Computed values

chalcopyrite CuGaSe2
functional: r²SCAN+D4
theoretical band gap Eg: 0.63 eV
expt.: band gap 1.6 eV

BeS [P4/nmm]
functional: LDA (VWN)
theoretical band gap Eg: 3.04 eV
expt.: BeS (F-43m): band gap 5.5 eV

LaCuO3 [R-3c]
functional: AM05
theoretical band gap Eg: 0.00 eV

VSe2 [R3m, No. 160], at 3 GPa
functional: HSE06+D3(BJ)
remark: doubtful
theoretical band gap Eg: 0.20 eV

beta-Ga2Se3, +0.8% biaxial strain in the (001) plane
functional: HSE
theoretical band gap Eg: 2.08 eV
expt.: unstrained Ga2Se3 (β, Cc): band gap 1.98 eV (300 K, indirect, optical absorption)

Al2B3N5 [I-4m2]
functional: DD-PBE0
theoretical band gap Eg: 4.27 eV

Co2NiSn2 [R3m, No. 160]
functional: optPBE-vdW
theoretical band gap Eg: 0.00 eV

Cd3In2GaP3Se3 [Cm, No. 8], -0.8% biaxial strain in the (010) plane
functional: DD-r²SCANH
theoretical band gap Eg: 1.65 eV